[DFT (r2SCAN)] YTa2N4 in Cmcm, (130) surface: work function Φ = 2.41 eV
[DFT (r2SCAN)] Sr6Ca2YO9 in P-31m, spin-orbit: if heavy: ρ(300 K) for 8 nm × 8 nm wire (r2SCAN, SOC-corrected where applicable) = 78.9 μΩ-cm
[r2SCAN+U] Mo2Si2O7 in #12: K0 = 179 GPa
[DFT (r2SCAN)] Sr2Ge in #225: ρ_calc = 3.68 g cm⁻³, energy relative to competing phases = 7 meV/atom, cohesive energy per atom = 3.13 eV atom⁻¹
[r2SCAN+rVV10] CH in #194: formation enthalpy = -0.12 eV atom⁻¹
[DFT (r2SCAN)] Co3InSnS2 in #166: a-axis lattice thermal conductivity at 300 K (r2SCAN, phonon BTE) = 6.59 W m⁻¹ K⁻¹, lattice contribution to the thermal conductivity along b at 300 K (Boltzmann transport, r2SCAN meta-GGA) = 6.59 W m⁻¹ K⁻¹, c-axis lattice thermal conductivity at 300 K from the Boltzmann transport equation with r2SCAN = 3.85 W m⁻¹ K⁻¹, phonon mean free path at 50% cumulative lattice thermal conductivity at 300 K (BTE, r2SCAN) = 16.7 nm, directionally averaged lattice thermal conductivity κl at 300 K for a monoisotopic composition (Peierls–Boltzmann equation, r2SCAN) = 5.77 W m⁻¹ K⁻¹, τ_4ph⁻¹/τ_tot⁻¹ for heat-carrying modes (r2SCAN-BTE, T = 300 K) = 10.6 %
[hybrid DFT (HSE06)] Al2Si2O7 in Pmn21: calculated bandgap = 6.80 eV
[DFT (r2SCAN)] BeGeS2Cl2 in #88: ρ_calc = 2.39 g cm⁻³, energy relative to competing phases = 35 meV/atom, cohesive energy per atom = 3.69 eV atom⁻¹
[hybrid DFT (HSE06)] Cu3Cd6In3Sn2S14 in #1: calculated bandgap = 1.61 eV
[r2SCAN+U] Mg4VO5 in #166, temperature: 300: relative weight of four-phonon processes in the scattering of heat-conducting phonons at 300 K (r2SCAN+U Boltzmann transport) = 10.1 %, MFP above which phonons contribute half of κL at 300 K from the Boltzmann transport equation with r²SCAN+U = 22.8 nm, increase in κL for isotopically pure versus natural material at 300 K in r2SCAN+U = 9.7 %
[r2SCAN, for the best-conducting or the mean polarisation] Sc4SbSeBr4 in P3m1 (remark: above a zero of ε1 at 0.43 eV that is too damped to count): lowest plasmon resonance energy (max-conductivity or avg. polarization) = 1.44 eV
[TASK] Al2TiO5 in #15: calculated difference between the minimum direct gap and the fundamental gap with the TASK functional = 0.21 eV
[Eliashberg theory (on r2SCAN's linear response, with PBEsol's spin-orbit correction)] AlSi3Te6 in #149, spin-orbit: if heavy: superconducting transition temperature from isotropic Eliashberg theory = 2.1 K, superconducting transition temperature from anisotropic Eliashberg theory in r2SCAN, including any correction for spin-orbit coupling = 2.3 K, λe-ph = 0.64, r2SCAN logarithmically averaged phonon energy ħω_log, with the spin-orbit coupling correction if any = 10.2 meV, r2SCAN electronic specific heat coefficient γ, including any spin-orbit correction = 17.67 mJ/(mol K²), defect-free London length λL calculated with r2SCAN, including the spin-orbit correction if any = 129 nm
[r2SCAN+U] Bi2FeTa3O12 in #7: shear modulus μ = 79 GPa, Young's modulus = 198 GPa
[DFT (r2SCAN)] rutile HfO2 in #136, temperature: 300, grain: 20: maximum directional lattice thermal conductivity at 300 K from the Boltzmann transport equation with r2SCAN = 34.48 W m⁻¹ K⁻¹, directionally averaged lattice thermal conductivity κl at 300 K for a monoisotopic composition (Peierls–Boltzmann equation, r2SCAN) = 26.55 W m⁻¹ K⁻¹, τ_4ph⁻¹/τ_tot⁻¹ for heat-carrying modes (r2SCAN-BTE, T = 300 K) = 5.0 %, phonon mean free path at 50% cumulative lattice thermal conductivity at 300 K (BTE, r2SCAN) = 54.9 nm, a-axis lattice thermal conductivity at 300 K (r2SCAN, phonon BTE) = 22.36 W m⁻¹ K⁻¹, lattice contribution to the thermal conductivity along b at 300 K (Boltzmann transport, r2SCAN meta-GGA) = 22.36 W m⁻¹ K⁻¹ [expt.: HfO2 (phase not stated): thermal conductivity = 1.67 W/(m K) (311 K)]
[Meep, on r2SCAN] Pt13Ag3 in P-6m2: wire-grid polarizer extinction ratio at 365 nm = 24.9 dB, wire grid polarizer transmission (365 nm) = 69 %
[r2SCAN, quasi-harmonic to first order] santarosaite (CuB2O4): αV/3 at 300 K (r2SCAN) = 3.5 ppm/K, mean linear CTE (300–1000 K, r2SCAN) = 5.6 ppm/K, r2SCAN Grüneisen parameter γ at 300 K = 0.77, thermal pressure coefficient αK_T at 300 K calculated with r²SCAN = 1.90 MPa/K
[r2SCAN+rVV10] Ag3Ru5Te10 in P21/c: K0 = 104 GPa
[DFT (r2SCAN)] Hf4CN2 in #12: shear modulus μ = 136 GPa, Young's modulus = 339 GPa
[DFT (r2SCAN)] Sc3ZrTc8 (10-10) surface in #156: specific surface energy = 2.35 J/m^2
[DFT (r2SCAN)] L11 CoPt in R-3m: shear modulus μ = 108 GPa, Young's modulus = 282 GPa [expt.: CoPt (phase not stated): Young's modulus = 196.13 GPa (tempered after quenching, partly ordered)]
[r2SCAN+U] CuSO4 in Pnma, temperature: 300 (remark: without scattering by spins): maximum directional κL at 300 K from the r2SCAN+U phonon Boltzmann transport equation = 2.64 W m⁻¹ K⁻¹, r2SCAN+U BTE mean phonon thermal conductivity at 300 K neglecting phonon-isotope scattering = 2.30 W m⁻¹ K⁻¹, lattice thermal conductivity along the a axis at 300 K from the Boltzmann transport equation with r2SCAN+U = 2.64 W m⁻¹ K⁻¹, κ_lat,b (300 K, BTE, r²SCAN+U) = 2.18 W m⁻¹ K⁻¹, lattice thermal conductivity along the c axis at 300 K (BTE, r2SCAN+U) = 2.03 W m⁻¹ K⁻¹
[r2SCAN+rVV10] CuGa in #187: V/N = 13.4 Å³/atom
[r2SCAN+rVV10] HfTi5Te2 (111) surface in #115: specific surface energy = 1.49 J/m^2
[DFT (r2SCAN)] Sc3MnC4 in #71: formation enthalpy = -0.55 eV atom⁻¹
[r2SCAN+DMFT at 600 K with J = 1.1 eV, no U on the anions and a fixed double counting] Mn2NH in #166, j: 1.1, double counting: fixed, bands: r2scan, kelvin: 600, wavelength: 5000: energy gap of the paramagnetic phase in the DMFT optical-response calculation = 0.0 eV, reflectivity at 5000 nm (DMFT) = 76 %, α(5000 nm) from DMFT = 18.5 per μm, conductivity spectral weight from 0 to 0.5 eV in DMFT, normalised to its band-theory value = 30 %, DMFT solar absorptance of a flat metal surface = 50 %, daylight transmittance of a 10 nm film of the metal from dynamical mean-field theory = 34 %
[DFT (r2SCAN)] Be2GaN (10-12) surface in #194: specific surface energy = 0.62 J/m^2
[DFT (r2SCAN)] InHfN2 in R-3m: ρ_calc = 8.84 g cm⁻³, cohesive energy per atom = 5.41 eV atom⁻¹, density of states at the Fermi level = 0.283 per eV per atom
[DFT (r2SCAN)] Rb2AsTe2 in #12: formation enthalpy = -0.80 eV atom⁻¹
[DFT (r2SCAN)] Cs6Lu8O12(O2)3 in #2: ρ_calc = 7.02 g cm⁻³, energy relative to competing phases = 68 meV/atom, cohesive energy per atom = 5.58 eV atom⁻¹
[DFT (r2SCAN)] Ga3AsS3 in #25: magnetic moment per atom = 0.00 Bohr magnetons per atom
[Meep, on r2SCAN] CoRuSi2 in #123: wire-grid polarizer extinction ratio at 193 nm = 31.6 dB, wire grid polarizer transmission (193 nm) = 24 %